- ZnAgCu3 in C2/c, no. 15: PET-OMat-S (machine-learned potential) volume per atom 13 Å^3/atom
- NiS2 in P-3m1, no. 164: r²SCAN (remark: doubtful: it includes the strain energy of another functional's geometry) ΔH_f -0.3 eV per atom; vs experiment: NiS2 (Pa-3): formation enthalpy -34 kcal/mol (298 K)
- Al in R-3m, no. 166: r²SCAN volumetric mass density 1.920 g/cc, average nearest-neighbor distance ⟨d_NN⟩ 2.609 angstrom, a 7.092 angstrom, unit-cell parameter c 19.29 angstrom, mean first-shell distance at the Al site 2.687 angstrom; vs experiment: Al (Fm-3m): density 2.7 g/cm³ (cast)
- ordered Sn0.5Ge0.5Se in P4/mmm, no. 123: DFT-LDA (remark: doubtful: it includes the strain energy of another functional's geometry) ΔH_f -0.3 eV per atom
- ordered Ba2AlGeAs0.5P0.5 in Pm, no. 6: r²SCAN hole effective mass m_h* harmonically averaged over directions 0.247 m_0, median energy of optical excitations 2.229 eV
- Ge3SSe3Te2 in P3m1, no. 156: HSE06+D3(BJ) computed band-gap energy 0.0 eV
- CuPt2Pd2 in Cmcm, no. 63: SevenNet-0 (machine-learned potential) K_0 186 GPa
- Cu4CoNb in F-43m, no. 216: MS1 (remark: doubtful: a missing or small moment may come from starting with too little spin, or none) volume per atom 12 Å^3/atom
- Fe2BC3 in Fmm2, no. 42: GGA-PBEsol volume per atom 8 Å^3/atom
- Ga2S2Te in I4_1md, no. 109, (110) biaxial strain, ε_∥ = -3%, ε_⊥ = 0: HSE average nearest-neighbor distance ⟨d_NN⟩ 2.328 angstrom, shortest bond length from Ga to its first coordination sphere 2.273 angstrom, longest Ga–X distance (X = first-shell neighbor) 2.549 angstrom
- C10Br8N2 in P2_1/c, no. 14: r2SCAN+D3(BJ) (remark: doubtful) average electron effective mass 2.61 m_0
- Ga2CuTe4 in I-42m, no. 121, relaxed from I-42m: DFT-LDA ΔH_f -0.2 eV per atom